* BeAgKF5 in C2/c: HSE06 largest absolute integrated magnetization in any Ag atomic sphere 0.61 Bohr magnetons
* VRaS3 in Cmc2_1: r²SCAN calculated minimum vertical gap between the valence and conduction bands 0.68 eV, calculated SOC-corrected band gap 0.68 eV